r2SCAN+rVV10 predicts that the reaction NH3(g) + CH3* → NH2* + CH4(g) (exchange with a surface group; the molecule's H atom bonds to the surface group's C atom, and the rest of the molecule stays on the surface) at a surface Ga atom on otherwise H-covered GaN(0001) surface at +3.0% biaxial in-plane strain (75% H coverage of the top-layer atoms, H bonded to a neighbouring Ga, lateral cell area 1.11 nm²) has a net Bader charge of the reacting Ga atom at the saddle point of 1.63 e, a net Bader charge of the reacting C atom at the saddle point of -0.44 e, a net Bader charge of the reacting N atom at the saddle point of -1.25 e and a net Bader charge of the reacting H atom at the saddle point of 0.34 e.

HSE06 ΔSCF on r2SCAN+rVV10 geometries gives an Al atom (in C4H10AlO2; bonded to 2 O, and to 3 O of the surface) of the adsorbed product of the step O-AlMe(OiPr)* + H2O2 → O-Al(OMe)(OiPr)* + H2O (earlier: AlMe2(OiPr) monomer binds at O-H and loses Me as CH4) on α-Al2O3 (0001) (hydroxylated, bridging OH: 15.3 nm⁻²) (at a coverage of 0.73/nm²) (remark: its lab check passed, but had no case like this; the product may have lower forms) an Al 2p3/2 core-level shift with respect to the substrate line of 0.17 eV.

r2SCAN + Kubo-Greenwood on PBEsol geometries gives As randomly substituted for Rh in Rh [Fm-3m] (defect-to-lattice-site ratio 12.0:100, frozen ions, orientationally averaged) a ρ_res of 47.9 μΩ·cm and a residual electrical resistivity normalized by defect concentration of 4.0 μΩ cm per % of sites.

r2SCAN-D4//rev-vdW-DF2 predicts that solid Ir(C5Me5)(cod) (molecular solid in P21/c, primitive cell of 4 formula units, assumed to pack like the corresponding cobalt compound) (remark: the same calculation in rev-vdW-DF2 missed its lab check on differences between like compounds; melting and decomposition are ignored; this method overstates metal-organics' vapor pressures, on average over tenfold) has a common logarithm of the equilibrium vapor pressure in Pa at 25 °C of -0.6, a common logarithm of the equilibrium vapor pressure in Pa at 75 °C of 1.9, a common logarithm of the equilibrium vapor pressure in Pa at 125 °C of 3.7, a common logarithm of the equilibrium vapor pressure in Pa at 175 °C of 5.1 and a sublimation point at 1 Torr of 355 K.

LAK on r2SCAN geometries gives an In atom (neighbours O at 2.07, 2.10, 2.12, 2.13 and 2.14 Å; nearest metal Ga at 3.30 Å; 3.12 Å from the defect) at an O vacancy with one H 2.2 Å away (charge 0; as H on metal; the missing O was bonded to 3 Ga; the metals nearest to the vacant site are Ga at 1.6 Å, Ga at 1.7 Å, Ga at 2.4 Å, Ga at 3.7 Å and Ga at 3.7 Å) in non-crystalline In–Ga–Zn oxide with [In]:[Ga]:[Zn] = 1:4:1 (remark: a learned potential made the glass; this form is never the stable one in HSE06) a spin-up minus spin-down s-electron count in the atomic PAW sphere of -0.001 electrons, an on-site p spin magnetisation within the PAW radius of 0.000 electrons and a d-orbital spin population in the atom's PAW sphere of 0.001 electrons.

r2SCAN on r2SCAN+rVV10 geometries gives an N atom (in C8H21N2Si; bonded to 2 C and Si) of reacted SiH2(NEt2)2 (split into C8H21N2Si (on N and Si) and H (on Si)) on bare (0001) β-Si3N4 (at a coverage of 0.67/nm²) (remark: the surface is metastable, as it has a lower form; other products may be lower) a ground-state q_Bader(N) of -1.57 e, a QTAIM charge of N in the presence of the core hole, including the hole's charge of -1.35 e and a Bader electron gain ΔN of the adsorbate in response to core ionization (overestimates the transferred charge) of 0.21.

HSE06 on r2SCAN geometries predicts that a recoil event initiated on the phosphorus sublattice of InP [F-43m] (15.7 eV PKA bonded to 4 In, 144-atom supercell, 0 K, recoil along [-0.08 -1 -0.75], 33° from the direction to a bonded neighbor, impact parameter 0.7 Å relative to the P atom 4.1 Å ahead, single trajectory) (remark: not checked against measurements) has an excess potential energy ΔE_pot over the pristine lattice at the trajectory's highest-energy snapshot of 13.23 eV.

DFT (PBEsol) predicts that the band of the torsion of OH bonded to Hf (one mode per cell) at the reacting site after the step O-HfI3* + H2O → O-HfI2(OH)* + HI (earlier: HfI4 binds at O-H and loses I as HI) on hydroxylated (101) face of α-cristobalite SiO2 with 4.9 OH nm⁻² present as single silanols (supercell cross-section 1.6 nm²) (remark: not checked against measurements; the product may have lower forms; less sure, as it couples to atoms that were held; rough, from few k-points) has an in-plane infrared intensity I_x + I_y per cell of 45 km/mol.